First-principles data

β-ZrF4(100) with one extra ZrF4 unit, reaction Zr(N2H4)* + 4 F* → ZrF4(N2H4)(g) at the added Zr atom (originally bonded to 6 F), 1.54 nm² supercell by rev-vdW-DF2//r2SCAN+rVV10 (remark: not checked against measurements) -> desorption energy of the etch product 2.37 eV
gas-phase reaction TiBr(OMe)3 → TiBr(OMe)2 + OMe by a collision-limit estimate on PBE0-D3(BJ) (remark: not checked against measurements) -> log10 of an upper bound on the high-pressure rate constant in s⁻¹ (200 °C) -21.6, log10 of an upper bound on the high-pressure rate constant in s⁻¹ (300 °C) -14.4, log10 of an upper bound on the high-pressure rate constant in s⁻¹ (400 °C) -9.3
isolated Ag adatom on Ag(111) biaxially stretched by 1.5% by r2SCAN+rVV10 (remark: not checked against measurements) -> hopping diffusion barrier in the easiest direction 0.066 eV
(010) surface of YF3 with one extra YF3 unit, reaction YCl* + F* + HCl(g) → YCl2* + HF(g) at the added Y atom (originally bonded to 6 F), 1.66 nm² supercell by ωB97M-V//r2SCAN+rVV10 (remark: not checked against measurements) -> reaction energy of the ligand's uptake 0.31 eV
Bi3SbTe6 (space group R-3m), O on Te's site, an ordered alloy, on the 6c site with 3 Bi neighbours at a mean 3.07 Å, in the growth that favours it most, with chemical potentials relative to the elements of -2.2 eV for O and 0 eV for Te by r2SCAN+rVV10 with HSE06 band edges (remark: the defect may not keep this charge in a larger cell; not checked against measurements) -> formation energy with Fermi level at valence band top (charge -1) 2.47 eV
amorphous gallium zinc oxide with an atomic Ga:Zn ratio of 5:1, Ga atom (bonded to 4 O at 1.79 to 1.89 Å) (the higher in coupling of 2 such), defect-free, melt-quenched sample 3 by r²SCAN (remark: such values missed their lab check; a learned potential made the glass) -> quadrupole coupling C_Q of ⁷¹Ga -20.4 MHz, field-gradient asymmetry η 0.28
tetragonal Hf0.5Zr0.5O2:Sc,V (P42/nmc, 9.38% Sc and 9.38% V relative to all cations), σ = 0, single SQS configuration, Hf13Zr13Sc3V3O64 by HSE (remark: not checked against measurements; the tetragonal cell is distorted, and is tetragonal only on average) -> mean optical permittivity 4.66
CF2O adsorbate on Ir(100) by detailed balance with unit sticking on optB88-vdW//rev-vdW-DF2 (remark: the same calculation in rev-vdW-DF2 missed its lab check on binding energies) -> log10 of the desorption rate constant in s⁻¹ (200 °C) 10.0, log10 of the desorption rate constant in s⁻¹ (300 °C) 11.2, log10 of the desorption rate constant in s⁻¹ (400 °C) 12.0
bare GaAs(110) surface, Ti atom (bonded to 4 Cl, and to As of the surface) of intact adsorbed TiCl4, surface coverage 0.74 nm⁻² by r2SCAN on r2SCAN+rVV10 geometries (remark: less sure, as electrons probably drifted into a level that the hole pulls down) -> Bader charge of Ti (with the core hole, counting its charge) 1.51 e, adsorbate's gain of Bader electrons with the core hole (which overstates the charge transfer) 0.84
gaseous Ru(O)H, name: hydridooxoruthenium by G0W0@ωB97X-D3(BJ)//ωB97X-D3(BJ) (remark: not checked against measurements) -> binding energy of occupied level 7 (counted from the highest, with levels of like energy grouped) 11.9 eV, binding energy of occupied level 8 (counted from the highest, with levels of like energy grouped) 12.3 eV, binding energy of occupied level 9 (counted from the highest, with levels of like energy grouped) 12.4 eV, binding energy of occupied level 10 (counted from the highest, with levels of like energy grouped) 13.2 eV, binding energy of occupied level 11 (counted from the highest, with levels of like energy grouped) 14.0 eV, binding energy of occupied level 12 (counted from the highest, with levels of like energy grouped) 27.1 eV
gas-phase reaction Hf(OMe)3(OiPr) → Hf(OMe)2(OiPr) + OMe by a collision-limit estimate on r2SCAN-D4//PBE0-D3(BJ) (remark: not checked against measurements) -> log10 of an upper bound on the high-pressure rate constant in s⁻¹ (200 °C) -31.1
non-crystalline InGaZnO4, O atom (bonded to 3 In and 1 Ga; 3.38 Å from the defect) at an O vacancy with one H 4.1 Å away (charge -1; as H on metal; the missing O was bonded to 2 Ga and 1 Zn; the metals nearest to the vacant site are In at 2.0 Å, In at 2.1 Å, In at 2.4 Å, Ga at 2.8 Å and Ga at 3.5 Å) by LAK on r2SCAN geometries (remark: such values missed their lab check; a learned potential made the glass; it may ionize in a larger cell; metals trap two of the electrons, and in HSE06 such forms are almost never as stable as charge +1) -> quadrupole coupling C_Q of ¹⁷O -2.31 MHz